Computed values

Ba₂BiO₆Ta (space group P4/mmm, No. 123) by RPBE → E_form -2.29 eV atom⁻¹
TiCuAl2 (space group Imm2), +1.5% uniaxial strain along [010] by DFT-PBEsol → density of states within about 0.2 eV of the Fermi energy 0.845 states/eV per atom, Fermi velocity averaged over the Fermi surface 3.451 10⁵ m/s, elastic strain energy 2.019 meV per atom, tension-positive uniaxial stress 2.921 GPa